First-principles data

| crystal | system | functional | remark | desorption energy of the gaseous product [eV] |
|---|---|---|---|---|
| amorphous SiO2 with 4.1 OH per nm² | etch step (*O)SiF3 + HCl(g) → *OH + SiClF3(g) (HCl breaking the last Si-O back bond; once the site has reacted with 2 HF), at a site where one Si atom starts bonded to F at 1.57, F at 1.57, F at 1.57, O at 1.59 Å, 1.45 nm² cell | rev-vdW-DF2//r2SCAN+rVV10 | not checked against measurements; a better way to the gas may need less; one patch of a glass that a learned potential made; one site of one small amorphous model; the surface is metastable, as it has a lower form | 0.30 |